Calculated properties

* monoclinic Ca<sub>8</sub>PdSn<sub>2</sub> in C2/m: DFT-r2SCAN bulk modulus B 30 GPa
* tetragonal Y<sub>2</sub>TiIr<sub>4</sub>Ga<sub>3</sub> in P-4m2: DFT-r2SCAN 4d-projected electron count per Y site in the occupied bands 1.9, centroid of the occupied Y 4d PDOS (E<sub>F</sub> = 0) -2.81 eV, 3d-projected electron count per Ti site in the occupied bands 2.7, centroid of the occupied Ti 3d PDOS (E<sub>F</sub> = 0) -2.37 eV, 5d-projected electron count per Ir site in the occupied bands 8.1, centroid of the occupied Ir 5d PDOS (E<sub>F</sub> = 0) -2.79 eV
* orthorhombic YMnInTe<sub>3</sub> in Cmcm: r2SCAN+rVV10 4d-projected electron count per Y site in the occupied bands 1.9, 3d-projected electron count per Mn site in the occupied bands 5.4, occupied Mn 3d band centre relative to the VBM -3.36 eV, 5s-projected electron count per In site in the occupied bands 1.9, occupied In 5s band centre relative to the VBM -3.43 eV, 5p-projected electron count per In site in the occupied bands 1.1
* rhombohedral MgAs<sub>2</sub>Se<sub>4</sub> in R-3m: r2SCAN+rVV10 bulk modulus B 42 GPa
* cubic Eu<sub>3</sub>Sb<sub>5</sub>O<sub>12</sub> in I-43m: DFT-r2SCAN B/G 1.52, P-wave velocity V<sub>P</sub> 4.35 km/s, sound velocity v<sub>T</sub> (shear mode) 2.58 km/s, v<sub>m</sub> 2.86 km/s, Debye temp. 336 K, minimum lattice thermal conductivity κ<sub>min</sub> 0.83 W/m·K
* monoclinic WAl<sub>3</sub> in C2/m: DFT-r2SCAN second-order elastic constant C<sub>11</sub> 321 GPa, second-order elastic constant C<sub>12</sub> 111 GPa, second-order elastic constant C<sub>13</sub> 54.8 GPa, second-order elastic constant C<sub>22</sub> 266 GPa, second-order elastic constant C<sub>23</sub> 95.9 GPa, second-order elastic constant C<sub>33</sub> 302 GPa
* cubic Rb<sub>2</sub>AgPbF<sub>6</sub> in Fm-3m: DFT-r2SCAN average interband contribution to Im(ε) in the 800–2500 nm range 3.7
* tetragonal Rb<sub>2</sub>TlNbCl<sub>6</sub> in I4/m: DFT-HSE06 theoretical VBM–CBM gap 1.75 eV
* rhombohedral Ag<sub>2</sub>ZrTeO<sub>6</sub> in R-3: DFT-r2SCAN mean atoms-in-molecules (AIM) charge on Ag 0.69 e, mean atoms-in-molecules (AIM) charge on Zr 2.73 e, mean atoms-in-molecules (AIM) charge on Te 3.51 e, mean atoms-in-molecules (AIM) charge on O -1.27 e
* rhombohedral CaBi<sub>2</sub>ScO<sub>6</sub> in R3: r2SCAN shifted to the HSE06 gap refractive index perpendicular to the c axis at 589 nm 2.52, index of refraction along c at a wavelength of 589 nm 2.22
* CaPtSi2 in Cmcm: DFT-r2SCAN real part of the dielectric function at 633 nm 0.15, Im(ε) at 633 nm 14
* TiMnGe in Pnma: DFT-r2SCAN 4p-projected electron count per Ge site in the occupied bands 3.4, centroid of the occupied Ge 4p PDOS (E<sub>F</sub> = 0) -3.51 eV
* tetragonal Sr<sub>2</sub>AuZn<sub>4</sub>Ge<sub>3</sub> in P-4m2: DFT-r2SCAN lightness (L*) 75, colour parameter a* 0.00, colour coordinate b* -4, chroma (C*<sub>ab</sub>) 4
* hexagonal Hf<sub>7</sub>Pt<sub>3</sub> in P6<sub>3</sub>mc: DFT-r2SCAN mean atoms-in-molecules (AIM) charge on Hf 1.16 e, mean atoms-in-molecules (AIM) charge on Pt -2.71 e
* cubic Sr<sub>2</sub>GaNbO<sub>6</sub> in Fm-3m: DFT-r2SCAN 2p-projected electron count per O site in the occupied bands 5.1, occupied O 2p band centre relative to the VBM -2.12 eV
* orthorhombic W<sub>2</sub>FeB<sub>2</sub> in Immm: DFT-r2SCAN magnitude of the B quadrupole coupling constant 0.363 MHz, highest ν<sub>NQR</sub>(B) 0.191 MHz
* monoclinic C<sub>5</sub>H<sub>9</sub>ClN<sub>6</sub>O<sub>2</sub> in P2<sub>1</sub>: r2SCAN with spin–orbit coupling band gap E<sub>g</sub> including spin-orbit coupling (r2SCAN) 2.92 eV
* monoclinic Zr<sub>3</sub>Zn<sub>4</sub>Al<sub>2</sub> in C2/m: DFT-r2SCAN average QTAIM atomic volume of Zr 16.0 Å3, average QTAIM atomic volume of Zn 19.5 Å3, average QTAIM atomic volume of Al 14.9 Å3
* monoclinic MgSc<sub>2</sub>TaN<sub>4</sub> in P2/m: DFT-r2SCAN theoretical E<sub>gap</sub> with SO coupling 0.00 eV
* Ba3Zr2VO9 in C2/m: DFT-HSE06 theoretical lowest direct bandgap 2.72 eV
* hexagonal CaC<sub>12</sub> in P6/mmm: r2SCAN+rVV10 EFG V<sub>zz</sub> (Ca) -3.65 ×10²¹ V/m², EFG asymmetry parameter η at the Ca site 0.00, magnitude of the Ca quadrupole coupling constant 3.60 MHz, highest ν<sub>NQR</sub>(Ca) 0.771 MHz, EFG V<sub>zz</sub> (C) 1.53 ×10²¹ V/m², EFG asymmetry parameter η at the C site 0.01
* orthorhombic Ag<sub>3</sub>Br<sub>2</sub>F in Cmc2<sub>1</sub>: DFT-r2SCAN energy separation between the two highest valence bands 0.27 eV
* tetragonal Hf<sub>2</sub>Ni<sub>2</sub>Rh<sub>4</sub>C in I4/mmm: DFT-r2SCAN imaginary part of the dielectric constant due to interband transitions at 3 eV 20, imaginary part of the dielectric constant due to interband transitions at 5 eV 13
* tetragonal Sr<sub>5</sub>Bi<sub>2</sub>OS in P4/mmm: r2SCAN+rVV10 EFG V<sub>zz</sub> (Bi) 2.13 ×10²¹ V/m², EFG asymmetry parameter η at the Bi site 0.00, magnitude of the Bi quadrupole coupling constant 21.7 MHz, highest ν<sub>NQR</sub>(Bi) 3.62 MHz, EFG V<sub>zz</sub> (O) 4.68 ×10²¹ V/m², EFG asymmetry parameter η at the O site 0.00
* tetragonal Ca<sub>2</sub>ScAg<sub>3</sub> in P4/mmm: DFT-r2SCAN calcium 3d density of states at the Fermi energy per eV per calcium atom 0.70, scandium 3d density of states at the Fermi energy per eV per scandium atom 0.94, silver 4d density of states at the Fermi energy per eV per silver atom 0.043
* orthorhombic ScMg in Pmmn: DFT-r2SCAN 3d-projected electron count per Sc site in the occupied bands 2.0, centroid of the occupied Sc 3d PDOS (E<sub>F</sub> = 0) -0.83 eV
* triclinic CsKNbSeS<sub>2</sub> in P-1: DFT-HSE06 theoretical VBM–CBM gap 1.83 eV
* orthorhombic Ba<sub>3</sub>PuSe<sub>7</sub> in Imm2: r2SCAN+rVV10 mean atomic volume 30.6 A^3/atom
* tetragonal SrCa<sub>14</sub>Mg in P4/mmm: DFT-r2SCAN lightness (L*) 91, colour parameter a* -2, colour coordinate b* 7, chroma (C*<sub>ab</sub>) 8
* tetragonal CaMnCoGe<sub>2</sub> in I-4m2: DFT-r2SCAN EFG V<sub>zz</sub> (Ca) -1.02 ×10²¹ V/m², EFG asymmetry parameter η at the Ca site 0.00, magnitude of the Ca quadrupole coupling constant 1.01 MHz, highest ν<sub>NQR</sub>(Ca) 0.217 MHz, EFG V<sub>zz</sub> (Mn) 1.21 ×10²¹ V/m², EFG asymmetry parameter η at the Mn site 0.00
* AgPdSe2 in R3m: DFT-r2SCAN real part of the dielectric function at 633 nm -0.13, Im(ε) at 633 nm 13
* tetragonal DyScSb in P4/nmm: r2SCAN+rVV10 bulk modulus B 77 GPa